Computed values

When C6H2Cl2O4 (space group P21/c) (at 6 GPa) is calculated with r²SCAN, the calculated band gap is 0.88 eV.
We ran HSE06 on Ir3 Mo1 (space group Cmcm) (on the lattice of MnIr3) and found that its density of states within about 0.4 eV of the Fermi level is 0.420 states/eV per atom.